Crystal; Case; Theory; Remark; Transition level above valence band of InAs (+3/+1) [eV]
V_As defect in the vicinity of the interface between Al₂O₃ and the In-terminated (001) surface of InAs; 2.0 Å into the InAs from interface 1, the upper cation-terminated (001) face of InAs against Al2O3, at a site bonded to 4 In; HISS; "one site in one model; a nearby site is lower; a lower state of another sort isn't counted; includes a wider rearrangement of the stack; the defect moves or rebonds away from this site; not converged with the cell's size; the same calculation in HSE06 missed its lab check"; 0.33